Computed values

Crystal; Symmetry; Case; Functional; Remark; E_f [eV per atom]; measured
tetragonal Th3Si2; P4/mbm, no. 127; -; DFT-PBEsol; -; -0.69; formation enthalpy = -279.6 kJ/mol (298 K)
monoclinic ordered Ta0.25Nb0.75N; C2, no. 5; -; PET-OMAD-S (machine-learned potential); -; -1.29; -
trigonal ordered Cd0.5Zn0.5S0.75Te0.25; P3m1, no. 156; -; PBEsol+D3(BJ); doubtful: it includes the strain energy of another functional's geometry; -0.54; -
Ga5AlP6; Cm; -; PBE+D3(BJ); doubtful: it includes the strain energy of another functional's geometry; -0.42; -
Li7Ag2N3; R-3m; -; PET-MAD-S 1.6 (machine-learned potential); -; -0.30; -
monoclinic ordered In0.25Sc0.125Ga0.125Al0.5N; Cm, no. 8; -; PET-OMAD-S+D3(BJ) (machine-learned potential); -; -1.02; -
hexagonal Gd2O3; P-3m1; -; DFT-PBE; -; -3.44; Gd2O3 (Ia-3): formation enthalpy = -1818 kJ/mol
B2 cobalt aluminide; -; -; DFT (LDA); doubtful: it includes the strain energy of another functional's geometry; -0.68; formation enthalpy = -26.4 kcal/mol (298 K)
monoclinic CaPbHfTiO6; Pm, no. 6; -; DFT-PBEsol; -; -2.92; -
rocksalt hafnium nitride; -; -; DFT-PBE; doubtful: it includes the strain energy of another functional's geometry; -1.73; formation enthalpy = -88.24 kcal/mol (cubic)
Ca10ZnCdO12; C2/m; -; DFT-r2SCAN; -; -2.92; -
hexagonal ordered Ge1.5Si1.5N4; P-6, no. 174; -; DFT-PBE; -; -0.52; -
C2AsPTe; -; sheet; MACE-MPA-0 (machine-learned potential); -; 0.77; -
monoclinic Nb3S2O2; Pm, no. 6; -; rSCAN; doubtful: it includes the strain energy of another functional's geometry; -1.69; -
orthorhombic Si2As2O; Cmc21, no. 36; -; DFT-PBEsol; -; -0.69; -
rhombohedral CdNiTiTe4; R3m, no. 160; -; DFT (LDA); -; -0.24; -
monoclinic Ti5C2N3; C2/m, no. 12; -; DFT-PBE; -; -1.42; -
monoclinic YGaAlN3; P21, no. 4; -; SevenNet-0 (machine-learned potential); -; -1.14; -
ordered ZrTe0.5Se1.5; -; sheet; PW91; doubtful: it includes the strain energy of another functional's geometry; -1.27; -
rhombohedral ordered In0.6Al0.4P; R3m, no. 160; -; DFT-PBE; doubtful: it includes the strain energy of another functional's geometry; -0.35; -
cubic Zn4TeO3; P-43m, no. 215; -; MACE-MPA-0 (machine-learned potential); -; -1.10; -
orthorhombic Zn3WN4; Pmn21, no. 31; -; DFT (LDA); doubtful: it includes the strain energy of another functional's geometry; -0.68; -
Mg6Al3BS12; Pm; -; PBE+D3(BJ); doubtful: it includes the strain energy of another functional's geometry; -1.27; -
trigonal Al3AsSb2; P3m1, no. 156; -; DFT-PBE; doubtful: it includes the strain energy of another functional's geometry; -0.25; -
trigonal Sc5InN6; P-3m1, no. 164; -; MACE-MPA-0 (machine-learned potential); -; -1.58; -
monoclinic Hf2ZrNb2S10; Cm, no. 8; -; r2SCAN+D3(BJ); -; -1.61; -
orthorhombic ordered Zr0.5Ti0.5Si2; F222, no. 22; -; MACE-MPA-0 (machine-learned potential); -; -0.51; -
K3NaSe2O6; P-3; -; SevenNet-l3i5 (machine-learned potential); -; -1.47; -
orthorhombic Ta3Nb2Si4C; Imm2, no. 44; -; DFT-PBEsol; -; -0.19; -
tetragonal ordered Hf0.5Zr0.25Ti0.25O2; I-42m, no. 121; -; DFT-PBE; -; -3.37; -
hexagonal NaHg2; P6/mmm, no. 191; -; DFT-PBE; -; -0.24; formation enthalpy = -76.4 kJ/mol (298 K)
orthorhombic Fe3Co4In; Pmmm, no. 47; -; DFT-PBE; doubtful: it includes the strain energy of another functional's geometry; 0.05; -